{"formula": "corundum (Al2O3)", "case": "O-site Si (SiO), 1×10²⁰ cm⁻³ defects in the +4 charge state, Si displaced on relaxation into an interstitial–vacancy-like pair, without phonon–carrier scattering", "xc": "HSE06 (partly with r²SCAN force constants) + T-matrix and Boltzmann transport", "remark": "the same calculation in r2SCAN missed its lab check on dopants that give free carriers", "average phonon-defect scattering rate at 2 THz due to the mass difference only [ns⁻¹]": 0.015, "average phonon-defect scattering rate at 3 THz due to the mass difference only [ns⁻¹]": 0.078, "average phonon-defect scattering rate at 4 THz due to the mass difference only [ns⁻¹]": 0.27, "average phonon-defect scattering rate at 6 THz due to the mass difference only [ns⁻¹]": 1.9, "average phonon-defect scattering rate at 8 THz due to the mass difference only [ns⁻¹]": 6.1, "average phonon-defect scattering rate at 12 THz due to the mass difference only [ns⁻¹]": 22}
{"formula": "Ti adatom on freestanding h-BN monolayer with a B vacancy, biaxially stretched by 6%", "xc": "r²SCAN+rVV10", "remark": "this method missed its lab check", "E_bind at the most favourable binding site, free-atom reference, positive when bound [eV]": 12.01, "energy at the top of the pass-through barrier, relative to the atom far from the sheet [eV]": -11.78, "energy change on moving one Ti atom from the bulk to its most stable site [eV]": -7.13, "E_f of the penetration transition state (μ_Ti = bulk Ti) [eV]": -6.91}
{"formula": "amorphous In-Ga oxide (In:Ga = 2:1)", "case": "O atom (bonded to 3 In and 1 Ga; 2.94 Å from the defect) at an O vacancy holding one H (charge -1; as H on metal; the missing O was bonded to 3 In and 1 Ga; nearest metals In at 1.7 Å, Ga at 2.2 Å, In at 2.2 Å, Ga at 2.5 Å and Ga at 3.5 Å)", "xc": "r²SCAN", "remark": "such values missed their lab check; a learned potential made the glass; metals trap two of the electrons, and in HSE06 such forms are almost never as stable as charge +1", "¹⁷O C_Q [MHz]": 2.88, "electric-field-gradient (EFG) asymmetry η": 0.20}
{"formula": "5-atom Au cluster on the Ir(111) surface", "case": "most stable configuration found, no reaction with the surface", "xc": "RPBE", "remark": "the same calculation in r2SCAN+rVV10 missed its lab check", "−E_form per atom of the adsorbed cluster, relative to isolated adatoms (positive = stable) [eV]": 0.07, "excess energy per atom relative to the bulk metal [eV]": -0.03, "E_bind per atom, free-atom reference (positive = stable) [eV]": 2.48, "splitting energy into 3-atom + 2-atom adsorbed clusters [eV]": 0.13}
{"formula": "gas-phase reaction InMe2(GeH3) → InMe2 + GeH3", "xc": "PBE0-D3(BJ)", "remark": "not checked against measurements", "BDE at 298 K [kJ/mol]": 249.7, "reaction entropy at a temperature of 298 K and a pressure of 1 bar [J/(mol K)]": 135}
{"formula": "V_Ga in the near-interface region of an amorphous HfO2/amorphous InGa3Zn2O8 heterostructure", "case": "d_int = 3.0 Å (in a-InGa3Zn2O8, from interface #1)", "xc": "r²SCAN", "remark": "one site in one model; the glass itself may hold the carrier; the defect moves or rebonds away from this site; includes a wider rearrangement of the stack; the same calculation in HSE06 missed its lab check", "(+2/0) charge transition level above the VBM of amorphous InGa3Zn2O8 [eV]": 0.06}
{"formula": "methylated silica glass (SiCOH) with three Si atoms for every two methyl groups (simulation cell Si27C18O45H54)", "case": "reaction Si-O + HCl → Si-Cl + H-O of one molecule with one Si-O bond, at one Si–O–Si linkage of 127°, 1.65 Å breaking bond selected for a low-energy saddle point, target Si bonded to 3 O and 1 C, leaving O to 2 Si", "xc": "r²SCAN+rVV10", "remark": "barely checked against measurements; the glass is a bond-switching model; probably about 0.2 eV too low, to judge by coupled cluster on molecules", "ΔE‡ (relative to the separated gas molecule and glass) [eV]": 0.74, "transition-state energy above the molecule's lowest state beside the bond [eV]": 0.98}
{"formula": "electron-impact fragmentation of RuOF gas into the cation RuF⁺ and the atomic anion O⁻", "xc": "CCSD(T)//ωB97X-D3(BJ)", "remark": "not checked against measurements; some of this molecule's thresholds have a large triples correction; a ground state's spin is unsure", "thermodynamic energy threshold E_thr at 0 K [eV]": 12.16}